Calculated properties

| formula | space group | case | theory | result |
|---|---|---|---|---|
| InZn2Ti3 | P4/mmm | - | SevenNet-0 (machine-learned potential) | average volume per atom 16.9 Å^3/atom |
| Cs2SICl3Br2 | Fmm2 | - | DD-r²SCANH | theoretical minimum direct band gap 3.269 eV |
| W4Se5STe2 | P1 | - | r²SCAN+D3(BJ) | heat of formation -0.51 eV per atom |
| Cd2Pt3 | C2/m | - | HSE06 | average volume per atom 16.7 Å^3/atom |
| WTi6O12 | R-3 | - | HISS | average volume per atom 10.5 Å^3/atom |
| SnInAu | Pmn21 | - | r²SCAN+SOC | heat of formation -0.15 eV per atom |
| GaZrSe | P4/nmm | - | SevenNet-0 (machine-learned potential) | softest optical mode frequency at q = 0 (negative if unstable) 67.09 1/cm |
| Ba2TlTaO6 | Fm-3m | -0.8% uniaxial strain along [001] | r²SCAN | energy relative to the unstrained structure 0.534 meV per atom; uniaxial tensile stress (negative in compression) -1.442 GPa |
| Hg5CdS2Se4 | P1 | +1% isotropic strain within the (001) plane | Stillinger-Weber (force field) | softest optical mode frequency at q = 0 (negative if unstable) 51.27 1/cm |
| Zr2Hf2C | P-3m1 | - | r²SCAN+rVV10 | heat of formation -0.47 eV per atom |
| SnZn2GePAs3 | P1 | - | PBEsol+D3(BJ) | hole effective mass (harmonic mean over directions) 0.093 mₑ |
| Ta2Hf2Ru | I4/mmm | - | MACE-MPA-0 (machine-learned potential) | softest optical mode frequency at q = 0 (negative if unstable) 66.72 1/cm |